Computed values

formula; symmetry; system; method; remark; result
Si2N2O; Cmc21; W migration by the interstitial mechanism, path: the lowest for long-range travel along one line, charge +2; r²SCAN; "a change of spin could lower the barrier; the supercell may bias an open shell's anisotropy; not checked against measurements"; "strain derivative of the migration barrier for biaxial strain in the (001) plane (tensile positive) -111 meV/%; slope of the hopping barrier versus tensile strain for uniaxial loading along [100] -17 meV/%"
rhombohedral lanthanum aluminate; R-3c; manganese hopping between interstitial positions, path: the lowest for long-range travel along one line, charge 0; HSE06; "rough, as the host's stress is far from linear; a rival form or path lies close; the supercell may bias an open shell's anisotropy; not checked against measurements"; "strain derivative of the migration barrier for biaxial strain in the (001) plane (tensile positive) -229 meV/%; minimum strain derivative of the migration barrier over orientations, uniaxial stress along [100] (tensile strain positive) -240 meV/%; max. dE_m/dε over orientations (uniaxial stress ∥ [100], tensile ε > 0) 44 meV/%"